First-principles data

Crystal  Space group  expt.  Method  Formation energy from the elements [eV atom⁻¹]
orthorhombic MgCO₃  Pnma  MgCO3 (R-3c): formation enthalpy = -2.2714 eV/atom (298 K)  DFT (r2SCAN)  -2.17